Calculated properties

Task: estimate the r²SCAN result for Ba at infinite dilution in ε-Ag3Sn (space group #59) (remark: it replaces Ag).
Answer: enthalpy of solution at saturation 2.53 eV and solute misfit volume 35.4 Å³ per solute atom

Q: What does r²SCAN give for Te at infinite dilution in orthorhombic TiNiSi (remark: it replaces Si)?
A: The enthalpy of solution at saturation is 1.22 eV and the solute misfit volume is 10.0 Å³ per solute atom.

Task: estimate the r²SCAN result for a dilute Ti solute in Nb3Si (space group I-4) (remark: it replaces Nb).
Answer: enthalpy of solution at saturation 0.28 eV and solute misfit volume -1.1 Å³ per solute atom

Task: estimate the r²SCAN result for V at infinite dilution in L12 FeNi3 (space group #221) (remark: it replaces Fe).
Answer: enthalpy of solution at saturation 0.39 eV, solute misfit volume 0.4 Å³ per solute atom and μ_solute 0.2 μ_B

Q: What does r²SCAN give for Sb at infinite dilution in monostrontium ruthenate (space group #62) (remark: it replaces Ru)?
A: The enthalpy of solution at saturation is 0.63 eV and the solute misfit volume is 4.7 Å³ per solute atom.

Q: What does r²SCAN give for Mn at infinite dilution in YNi2Al3 (space group #191) (remark: it replaces Al)?
A: The enthalpy of solution at saturation is -0.02 eV, the solute misfit volume is 0.7 Å³ per solute atom and the μ_solute is 3.6 μ_B.

Q: What does r²SCAN give for W at infinite dilution in Sn3Ge (space group #115) (remark: it replaces Sn)?
A: The enthalpy of solution at saturation is 3.51 eV, the solute misfit volume is -12.1 Å³ per solute atom and the μ_solute is 1.2 μ_B.

Task: estimate the r²SCAN result for Cr at infinite dilution in Sc3CoGa5 (space group #189) (remark: it replaces Co).
Answer: enthalpy of solution at saturation 0.34 eV, solute misfit volume 8.9 Å³ per solute atom and μ_solute 3.4 μ_B

Q: What does r²SCAN give for Si at infinite dilution in beta-cobalt monoaluminide (remark: it replaces Al)?
A: The enthalpy of solution at saturation is 0.08 eV and the solute misfit volume is -2.5 Å³ per solute atom.

Q: What does r²SCAN give for Al at infinite dilution in Sr3Ir4Ga4 (space group #217) (remark: it replaces Ga)?
A: The enthalpy of solution at saturation is 0.40 eV and the solute misfit volume is 0.2 Å³ per solute atom.

Q: What does r²SCAN give for As at infinite dilution in tetragonal pentavanadium trisilicide (remark: it replaces Si)?
A: The enthalpy of solution at saturation is -0.15 eV and the solute misfit volume is 1.3 Å³ per solute atom.

Q: What does r²SCAN give for Co at infinite dilution in Ir3Se8 (space group #148) (remark: it replaces Ir)?
A: The enthalpy of solution at saturation is -0.31 eV, the solute misfit volume is -2.5 Å³ per solute atom and the μ_solute is 1.7 μ_B.

Q: What does r²SCAN give for a dilute Si solute in FePd2Se2 (space group Ibam) (remark: it replaces Se)?
A: The enthalpy of solution at saturation is 1.15 eV and the solute misfit volume is -1.9 Å³ per solute atom.

Task: estimate the r²SCAN result for Ir at infinite dilution in base-centered orthorhombic (BCO) titanium nickelide (remark: it replaces Ni).
Answer: enthalpy of solution at saturation 0.29 eV and solute misfit volume 4.6 Å³ per solute atom

Task: estimate the r²SCAN result for Bi at infinite dilution in L12 titanium trialuminide (remark: it replaces Al).
Answer: enthalpy of solution at saturation 2.75 eV and solute misfit volume 14.1 Å³ per solute atom

Q: What does r²SCAN give for a dilute Cu solute in Nb6Zn7 (space group R-3m) (remark: it replaces Zn)?
A: The enthalpy of solution at saturation is 0.05 eV and the solute misfit volume is -1.9 Å³ per solute atom.

Task: estimate the r2SCAN+rVV10 result for Sn at infinite dilution in moncheite (platinum ditelluride) (remark: it replaces Te).
Answer: enthalpy of solution at saturation 0.27 eV and solute misfit volume -1.3 Å³ per solute atom

Q: What does r2SCAN+rVV10 give for a dilute Si solute in WTe2 (space group Pmn21) (remark: it replaces Te)?
A: The enthalpy of solution at saturation is 1.28 eV and the solute misfit volume is -0.2 Å³ per solute atom.

Q: What does r²SCAN give for a dilute As solute in ThRhGa (space group P-62m) (remark: it replaces Ga)?
A: The enthalpy of solution at saturation is 0.69 eV and the solute misfit volume is -0.2 Å³ per solute atom.

Task: estimate the r²SCAN result for a dilute Sn solute in 3R-CaSi2 (space group R-3m) (remark: it replaces Si).
Answer: enthalpy of solution at saturation 0.48 eV, solute misfit volume 12.9 Å³ per solute atom and strongest solute–vacancy binding energy among neighboring sites 0.64 eV

Q: What does r²SCAN give for Bi at infinite dilution in Sc3PtSi3 (space group #62) (remark: it replaces Si)?
A: The enthalpy of solution at saturation is 1.42 eV and the solute misfit volume is 13.9 Å³ per solute atom.

Q: What does r²SCAN give for Zn at infinite dilution in scandium digermanide (space group #63) (remark: it replaces Ge)?
A: The enthalpy of solution at saturation is 0.36 eV and the solute misfit volume is -1.0 Å³ per solute atom.

Task: estimate the r²SCAN result for a dilute Rh solute in Ta2N (space group P-31m) (remark: it replaces Ta).
Answer: enthalpy of solution at saturation 2.50 eV and solute misfit volume -0.2 Å³ per solute atom

Task: estimate the r²SCAN result for Si at infinite dilution in AlTi3N4 (space group #221) (remark: it replaces Ti).
Answer: enthalpy of solution at saturation 1.73 eV and solute misfit volume -3.2 Å³ per solute atom